With DFT (r2SCAN), we obtain for Cd₂SSe (space group R3m, #160) a reciprocal of the direction-averaged inverse hole effective mass of 0.347 m_e.

With WC, we obtain for α-GaLiO₂ (uniaxially strained by +1.2% along [11-20]) (remark: doubtful) a reciprocal of the direction-averaged inverse hole effective mass of 1.560 m_e.

Calculations on ReS₄Tl (space group I4₁/amd, #141) (under 2 GPa pressure) with revTPSS yield a reciprocal of the direction-averaged inverse hole effective mass of 0.554 m_e.

Calculations on BiO₆Sr₂Ta (space group Pmm2, #25) (under 4 GPa pressure) with DFT-PBEsol (remark: doubtful) yield a reciprocal of the direction-averaged inverse hole effective mass of 1.168 m_e.

Calculations on h-BN (uniaxially strained by -0.8% along [11-20]) with GFN1-xTB (tight binding) (remark: doubtful) yield a reciprocal of the direction-averaged inverse hole effective mass of 1.244 m_e.

With PBE+D3(BJ), we obtain for MgTe₂Zn (space group P-4m2, #115) ((110) biaxial strain, ε = +1.6%) a reciprocal of the direction-averaged inverse hole effective mass of 0.277 m_e.

With DFT-PBEsol, we obtain for GaB2N2P (space group P3m1) (at 8 GPa) a reciprocal of the direction-averaged inverse hole effective mass of 0.370 m_e.

Calculations on Ba₂F₂GaO₄Sc (space group I4/mmm, #139) with mBJ (remark: doubtful) yield a reciprocal of the direction-averaged inverse hole effective mass of 1.299 m_e.

Calculations on NbO₆Pb₂Sc (space group Pmm2, #25) ((010) biaxial strain, ε = -1%) with DFT-PBE (remark: doubtful) yield a reciprocal of the direction-averaged inverse hole effective mass of 0.486 m_e.

Calculations on a free-standing 2D crystal of HfSe₄Zr (+1.5% uniaxial strain along the shortest lattice vector) with DFT-PBEsol yield a reciprocal of the direction-averaged inverse hole effective mass of 0.159 m_e, a ΔE vs. the undeformed cell of 1.775 meV atom⁻¹ and a 2D uniaxial stress σ (positive in tension) of 1.002 N/m.

Calculations on CdIn₄O₈Zn (space group F-43m, #216) with DFT-PBE (remark: doubtful) yield a reciprocal of the direction-averaged inverse hole effective mass of 2.964 m_e.

With DFT-PBEsol, we obtain for MgPb₂S₃ (space group Pmn2₁, #31) (remark: doubtful) a reciprocal of the direction-averaged inverse hole effective mass of 0.449 m_e.